Computed values

With r2SCAN, we obtain for a (001)-oriented AuBiTe surface (No. 198) (10.3 Å film) a computed band-gap energy of 0.2 eV.